We ran BEEF-vdW on WZnAl2 intermetallic in I-4m2 and found that its formation enthalpy is -0.1 eV atom⁻¹. We ran vdW-DF-C09 on ScHfIn intermetallic in P4/nmm and found that its density of electronic states g(E) within roughly 0.2 eV on either side of the Fermi level is 0.880 states/eV per atom. We ran r2SCAN on MgFeIr intermetallic in Imma (spins up-up-down-down) and found that its density of electronic states g(E) within roughly 0.4 eV on either side of the Fermi level is 0.755 states/eV per atom and its maximum site-projected spin moment is 2.822 μ_B. When NbV3Rh12 intermetallic in Im-3m is calculated with r2SCAN, the volume per atom is 14 Å^3/atom. We ran SG4 on NaMg2AlSe4 (sodium magnesium aluminum selenide) in I-42m and found that its frequency of the lowest Γ-point optical mode (negative values denote imaginary frequencies) is 62.67 1/cm, its ⟨ε∞⟩ is 4.847, its orientationally averaged refractive index in the long-wavelength limit is 2.202 and its double refraction (ne − no) is 0.017. When FeCo2PtN (iron cobalt platinum nitride) in P4/mmm is calculated with r²SCAN-L, the calculated E_gap is 0.0 eV. When CsPbIBr2 in Cmc21 is calculated with HSE06, the calculated direct band gap is 3.666 eV. When C4H3As3 in Pc is calculated with HSE06+D3, the volume per atom is 18 Å^3/atom. We ran BLYP on PtF4 (platinum fluoride) in I41md (-0.75% uniaxial strain along [110]) (remark: doubtful: the cells may differ in a second way, such as a distortion that only some of them made, so their differences needn't come from the stated change) and found that its conduction-band effective mass is 4.50 m_0. When rutile NiF2 in P42/mnm is calculated with SevenNet-0 (machine-learned potential) (remark: without LO-TO splitting), the ω_max(Γ) is 458 1/cm. When AuZn3 intermetallic in Pmm2 is calculated with PBEsol, the transverse acoustic velocity vT in polycrystalline form is 1.913 km/s and the elastic Debye temperature θD is 261.1 K. We ran vdW-DF-C09 on ordered Ga0.2Al0.8As in I-4m2 and found that its directionally averaged hole effective mass (harmonic mean) is 0.212 m_0.